{"formula": "clean (110)-oriented RuAl surface", "case": "Ru atom (in C8H10O2Ru; bonded to 6 C, and to 2 Al of the surface) of reacted tricarbonyl(2,3-dimethylbutadiene)ruthenium (split into C8H10O2Ru (on Al and Ru) and CO (on Ru)), adsorbed at a surface density of 1.00 × 10¹⁴ per cm²", "xc": "RPBE ΔSCF on r²SCAN+rVV10 geometries", "remark": "not checked against measurements; other products may be lower; less sure for a transition metal in a compound", "core-level Ru 3d5/2 binding-energy shift (relative to Ru bonded to 7 C in gaseous Ru(dmbd)(CO)3, after adding the adsorbate-free surface's work function) [eV]": -2.85}